r2SCAN+rVV10 gives a freestanding Hf0.5Zr0.5O2 membrane with (111) faces and 10 cation layers, derived from the polar oIII polymorph (Pca2_1) (1 × (F⁻ adsorbate on the positive side, substitutional F at an O site on the negative side) per 45 Å² cell, Hf and Zr occupying alternate planes, polar along c) (remark: not checked against measurements) a mean bond length of F bound to 2 cations (at the polarization's negative face) of 2.17 Å, a mean Bader charge of F bound to 2 cations (at the polarization's negative face) of -0.78 e, a mean bond length of O bound to 2 cations (at the polarization's negative face) of 1.99 Å, a mean Bader charge of O bound to 2 cations (at the polarization's negative face) of -1.26 e, a mean bond length of O bound to 3 cations (at the polarization's negative face) of 2.15 Å and a mean Bader charge of O bound to 3 cations (at the polarization's negative face) of -1.33 e.
DFT-r2SCAN gives Tc at the Ga position in CuAu-I ordered In0.5Ga0.5As (No. 115) (alternating In and Ga (001) planes (real alloy largely random), charge state 0) (remark: such values missed their lab check, which had only other elements; one k-point can split like atoms by about 0.3 eV) an initial-state Ga 2p binding-energy shift from the perfect crystal (mean over 4 atoms 4.1 Å from the defect's centre) of -0.06 eV and an initial-state In 3d binding-energy shift from the perfect crystal (mean over 7 atoms 4.2 Å from the defect's centre) of -0.04 eV.
a mean-field microkinetic model on RPBE//rev-vdW-DF2 (worse than guessing on published processes) gives Ni2Al3 deposition by thermal ALD on (10-11)-oriented, aluminum-terminated Ni2Al3 exposed to bis(cyclopentadienyl)nickel(II) and then Al(CH3)3 in each cycle (doses: 10 Pa for 2 s then 100 Pa for 10 s, with 5 s purges) (remark: this model missed its lab check; the model has no sink for the precursor's carbon, so any that stays limits growth; the cycles deposit an excess of the co-reactant's metal, with solid C favoured; the co-reactant alone keeps depositing its own metal) a net Al growth per cycle (400 °C) of 20 atoms/nm² and a net Ni growth per cycle (400 °C) of 0.00 atoms/nm².
DD-PBE0 on HSE06 geometries gives Ge on Ga's site next to Li on Ga's site in wurtzite GaN (P63mc) (charge +1, spin 1, about C1 symmetry, nucleus: Ge with 4 N at 1.83 to 1.90 Å, part of the defect, 3.87 Å from the atom with the most spin) a quadrupole coupling eQVzz/h of ⁷³Ge of 21.5 MHz and a net spin on the atom (in its Voronoi cell) of 0.000 electrons.
r2SCAN on r2SCAN+rVV10 geometries predicts that a free-standing (0001) film of 6 cation layers cut from wurtzite (P63mc) ZnO (2×2 cell, with 4 × (NH2⁻ added on the positive face and H⁺ added on the negative face) per 36 Å² cell) (remark: not checked against measurements; includes the effect of the field from its faces' net charge; the bare film is only metastable) has an energy change from the bare film (per pair of charges put on the faces, taking up NH3, negative if favorable) of -0.867 eV.
RPBE//rev-vdW-DF2 gives surface-bound Al(CH3CH(CH2)CH3)2Cl on NiAl(100) with aluminum termination (remark: the same calculation in rev-vdW-DF2 missed its lab check on binding energies) a harmonic free energy of adsorption at 10 Pa (200 °C) of 0.67 eV, a harmonic free energy of adsorption at 10 Pa (300 °C) of 0.96 eV and a harmonic free energy of adsorption at 10 Pa (400 °C) of 1.26 eV.
ωB97M-V//ωB97X-D3(BJ) gives the gas-phase dissociative electron attachment e⁻ + P(NEtMe)2(OH) → P(NEtMe)(OH)⁻ + NEtMe (remark: not checked against measurements) a thermochemical threshold energy at 0 K of 2.51 eV.
DFT-PBEsol gives grain-boundary diffusion of Ti along the (11-24)[1-100] symmetric tilt boundary of hcp Ru (remark: the same calculation in r2SCAN missed its lab check) an activation energy including any defect formation (along [1-100]) of 3.04 eV, an activation energy including any defect formation (along [22-4-3]) of 2.82 eV, an activation energy in the easiest direction minus the bulk's of -2.50 eV and an activation energy in the easiest direction minus the bulk's, plus the segregation energy of -2.93 eV.
TASK on r2SCAN+rVV10 geometries gives a shorted capacitor of polar (Pca21) HfO2 (001) between Mo(110) electrodes (8 cation planes thick, bcc Mo strained to fit the film, abrupt single-domain model, polarization counted from cubic fluorite, with 1/2 H added for each outermost cation at its top interface, at the bottom electrode) (remark: the same calculation in r2SCAN+rVV10 missed its lab check; includes any change in the interface's bonding) a change in the electron barrier on polarization switching (pointing away from the electrode minus toward it) of -0.46 eV.
r2SCAN+rVV10 gives atomic N adsorbed on α-cristobalite SiO2(101) with 4.9 NH2 per nm² (coverage 0.61 per nm²) (remark: the surface is metastable, as it has a lower form; at best metastable, as a reacted form is lower in r2SCAN+rVV10) a deformation energy of the surface of 0.50 eV, an interaction energy of the deformed adsorbate and surface of -0.82 eV, a nonlocal dispersion term of the adsorption energy of -0.09 eV, a zero-point energy change on adsorption of 0.07 eV and a highest harmonic wavenumber of the adsorbate of 948 cm-1.
harmonic transition-state theory on RPBE//rev-vdW-DF2 predicts that CHC(O)O* → CC(O)O* + H* on Rh(100) has a log10 of the forward rate constant in s⁻¹ (200 °C) of 7.7, a log10 of the forward rate constant in s⁻¹ (300 °C) of 8.7, a log10 of the forward rate constant in s⁻¹ (400 °C) of 9.4 and a log10 of the backward rate constant in s⁻¹ (300 °C, per site at unit coverages) of 6.8.
PBEsol on HSE06 geometries gives Al on Sn's site next to Al on Sn's site in rutile SnO2 (P42/mnm) (charge -1, spin 1/2, about Cs symmetry, nucleus: Sn with 6 O at 2.06 to 2.09 Å, 4.67 Å from the atom with the most spin) a net spin on the atom (in its Voronoi cell) of -0.001 electrons.
rev-vdW-DF2 predicts that bond scission in SiHN(C(CH3)(NCH(CH3)2))(CH(CH3)2)* giving iPr-amd* + SiH* on CoSi2(110) with mixed Co/Si termination (iPr-amd: N,N'-diisopropylacetamidinate) (remark: not checked against measurements) has a reaction energy (each species adsorbed separately) of -0.59 eV.
rev-vdW-DF2 predicts that C on Te's site beside a vacancy of Te across the layer in free-standing monolayer 2H-MoTe2 (remark: such values missed their lab check) has a transition level above valence band (-1/-2) of 1.77 eV, a transition level below conduction band (-1/-2) of -0.66 eV and a transition level relative to the vacuum level (-1/-2) of -3.31 eV.
HSE06 ΔSCF on r2SCAN geometries gives an O atom (of a hydroxyl; neighbours Ga at 1.85 Å (which has 4 O), In at 2.27 Å (6 O), In at 2.40 Å (6 O); H at 0.977 Å; 0.98 Å from the defect) at interstitial H (charge -1; as a hydroxyl; nearest metals Ga at 2.3 Å, In at 2.6 Å, In at 2.8 Å, Ga at 3.0 Å and In at 3.3 Å) in amorphous InGaO_x (In/Ga = 3/1) (remark: a learned potential made the glass; the structure isn't a minimum in HSE06; it may ionize in a larger cell; metals trap two of the electrons, and in HSE06 such forms are almost never as stable as charge +1; includes a lasting rearrangement of the glass; without the cell's charged background, about 0.2 eV higher per unit of positive charge) a core-level O 1s binding-energy shift (relative to its element's mean in the defect-free film) of 1.90 eV.
DFT-HSE06 gives an O vacancy near the interface of monoclinic ZrO2(001) on amorphous SiO2 (layer: amorphous SiO2, distance from interface 2: 0.6 Å, bonded atoms: 1 Si + 1 Zr) (remark: one site in one model; not converged with the cell's size; this method missed its lab check) a transition level above valence band of monoclinic ZrO2 (+2/0) of 3.72 eV, a transition level below conduction band of monoclinic ZrO2 (+2/0) of 1.49 eV, a transition level above valence band of amorphous SiO2 (+2/0) of 4.34 eV and a transition level below conduction band of amorphous SiO2 (+2/0) of 3.13 eV.